DFT results

With DFT-LDA, we obtain for a (100) slab of intermetallic ScNiCu [No. 63] (5.9 Å thin film) an electronic density of states near the Fermi level (within about 0.2 eV) of 0.633 states/eV per atom.
With r2SCAN meta-GGA, we obtain for the (100) surface of MgHf2Ni2 [P4/mbm] (14.4 Å film) an electronic density of states near the Fermi level (within about 0.2 eV) of 0.723 states/eV per atom.
With HSE06 hybrid DFT, we obtain for intermetallic Mg3Y3IrPt2 [No. 189] an electronic density of states near the Fermi level (within about 0.2 eV) of 0.538 states/eV per atom.
With rev-vdW-DF2, we obtain for the (101) surface of La4YIn5 [P4/mmm] (11.2 Å film) an electronic density of states near the Fermi level (within about 0.2 eV) of 1.067 states/eV per atom.
With DFT (PBEsol), we obtain for a (001) slab of CrB-type MnB (13.2 Å thin film) an electronic density of states near the Fermi level (within about 0.2 eV) of 0.527 states/eV per atom, a spin polarisation near the Fermi level of 10.99 % and a largest on-site spin moment of 2.577 μ_B.
With r2SCAN meta-GGA, we obtain for a (10-10) film of Mn3Cu4Ge2 (manganese copper germanide) (ca. 12 Å thick, in the ordered crystal's own setting, outermost Cu sites occupied by Au) an electronic density of states near the Fermi level (within about 0.2 eV) of 0.395 states/eV per atom, a spin polarisation near the Fermi level of -23.56 % and a largest on-site spin moment of 3.866 μ_B.
With BEEF-vdW, we obtain for a (010) slab of intermetallic Rh5Cu [No. 12] (7.5 Å thin film) an electronic density of states near the Fermi level (within about 0.2 eV) of 1.798 states/eV per atom.
Calculations on a sheet of Pt2TaSSe5 [No. 8] (1-layer) with r2SCAN+D3(BJ) yield an electronic density of states near the Fermi level (within about 0.2 eV) of 0.447 states/eV per atom.
With DFT (PBEsol), we obtain for intermetallic Ir4Rh [No. 166] an electronic density of states near the Fermi level (within about 0.2 eV) of 0.980 states/eV per atom.
With DFT (PBEsol), we obtain for the (11-20) surface of CoNiCu2 [P-6m2] (3.7 Å film) an electronic density of states near the Fermi level (within about 0.2 eV) of 0.965 states/eV per atom, a spin polarisation near the Fermi level of -58.08 % and a largest on-site spin moment of 1.933 μ_B.
Calculations on a (101) slab of intermetallic Hf4InSn [No. 124] (8.6 Å thin film) with HSEsol yield an electronic density of states near the Fermi level (within about 0.2 eV) of 0.548 states/eV per atom.
With r2SCAN+D3(BJ), we obtain for GeTiTe3 [R-3] an electronic density of states near the Fermi level (within about 0.2 eV) of 0.623 states/eV per atom and a largest on-site spin moment of 0.451 μ_B.
Calculations on the (010) surface of Sr2AgGa [Amm2] (4.5 Å film) with r2SCAN+SOC (remark: doubtful) yield an electronic density of states near the Fermi level (within about 0.2 eV) of 0.595 states/eV per atom.
With DFT-LDA, we obtain for a (010) slab of intermetallic Au6In2Sn [No. 12] (8.0 Å thin film) (remark: doubtful) an electronic density of states near the Fermi level (within about 0.2 eV) of 0.321 states/eV per atom.
With r2SCAN meta-GGA, we obtain for the (010) surface of BaPtZn3 [Cmc21] (6.0 Å film) an electronic density of states near the Fermi level (within about 0.2 eV) of 0.575 states/eV per atom.
With DFT (PBEsol), we obtain for a (010) slab of TaNiP (tantalum nickel phosphide) [No. 62] (3.6 Å thin film) an electronic density of states near the Fermi level (within about 0.2 eV) of 0.647 states/eV per atom.
Calculations on intermetallic Cu4Zn4Al [No. 139] with DFT (PBEsol) yield an electronic density of states near the Fermi level (within about 0.2 eV) of 0.228 states/eV per atom.
Calculations on a (10-10) slab of ordered Sn0.5Ge0.25Si0.25 [No. 164] (H-passivated thin film, t = 7.3 Å) with r2SCAN meta-GGA yield an electronic density of states near the Fermi level (within about 0.2 eV) of 0.042 states/eV per atom and a surface formation energy with respect to the bulk and H2 molecules of 0.141 J/m².
With MS-PBEl, we obtain for a (101) slab of intermetallic Ti3Pd4 [No. 139] (9.6 Å thin film) an electronic density of states near the Fermi level (within about 0.2 eV) of 0.728 states/eV per atom.
With r2SCAN+SOC, we obtain for the (10-11) surface of Ta2W2Mo [R-3m] (11.3 Å film) an electronic density of states near the Fermi level (within about 0.2 eV) of 0.760 states/eV per atom.
Calculations on a (11-20) slab of SnTa4C2P [No. 187] (4.9 Å thin film) with r2SCAN meta-GGA yield an electronic density of states near the Fermi level (within about 0.2 eV) of 0.513 states/eV per atom.
Calculations on a (100) slab of RuGeSi [No. 129] (10.2 Å thin film) with WC yield an electronic density of states near the Fermi level (within about 0.2 eV) of 0.368 states/eV per atom.
With r2SCAN meta-GGA, we obtain for the (0001) surface of RuNi2Cu2 [R-3m] (10.2 Å film) an electronic density of states near the Fermi level (within about 0.2 eV) of 0.785 states/eV per atom.
Calculations on a (001) film of SrCa4Au2 (about 8 Å thick (on the ordered crystal's own axes), with Ba for the outermost Ca) with AM05 yield an electronic density of states near the Fermi level (within about 0.2 eV) of 0.662 states/eV per atom.
With DFT-LDA, we obtain for a (101) slab of Zr4AuGe (zirconium gold germanide) [No. 124] (8.4 Å thin film) an electronic density of states near the Fermi level (within about 0.2 eV) of 1.100 states/eV per atom.
Calculations on a (001) slab of MnTe2 (manganese telluride) [No. 205] (6.3 Å thin film) with BLYP yield an electronic density of states near the Fermi level (within about 0.2 eV) of 0.469 states/eV per atom, a spin polarisation near the Fermi level of -27.58 % and a largest on-site spin moment of 3.407 μ_B.
With r2SCAN meta-GGA, we obtain for a (100) film of BaYb2NiO5 (barium ytterbium nickel oxide) (approx. thickness 7 Å, Mn instead of the outermost Ni) (remark: 4f moments left out) an electronic density of states near the Fermi level (within about 0.2 eV) of 0.355 states/eV per atom, a spin polarisation near the Fermi level of 6.12 % and a largest on-site spin moment of 3.817 μ_B.
Calculations on intermetallic Pd4Sn [No. 43] with r2SCAN meta-GGA yield an electronic density of states near the Fermi level (within about 0.2 eV) of 0.478 states/eV per atom.
Calculations on HfNi2As2 [P-3m1] with vdW-DF-C09 yield an electronic density of states near the Fermi level (within about 0.2 eV) of 0.589 states/eV per atom.
Calculations on a (110) film of intermetallic Sc2HfCu (ca. 9 Å thick, in the ordered crystal's own setting, outermost Cu sites occupied by Mn) with HSE06 hybrid DFT yield an electronic density of states near the Fermi level (within about 0.2 eV) of 0.792 states/eV per atom, a spin polarisation near the Fermi level of 17.51 % and a largest on-site spin moment of 4.356 μ_B.
With HSE06 hybrid DFT, we obtain for a (11-20) slab of Ti2Au2C (titanium gold carbide) [No. 166] (10.6 Å thin film) an electronic density of states near the Fermi level (within about 0.2 eV) of 0.484 states/eV per atom.
Calculations on Y5SiSe4 [I4/m] with r2SCAN meta-GGA yield an electronic density of states near the Fermi level (within about 0.2 eV) of 0.403 states/eV per atom.